We ran DD-PBE0 on HSE06 geometries on an O monovacancy in zinc oxide (charge +1, spin 1/2, about C3v symmetry, nucleus: Zn with 4 O at 1.96 to 1.97 Å, 3.25 Å from the atom with the most spin) (remark: this charge is never the stable one) and found that its quadrupole coupling eQVzz/h of ⁶⁷Zn is -1.41 MHz and its net spin on the atom (in its Voronoi cell) is 0.004 electrons.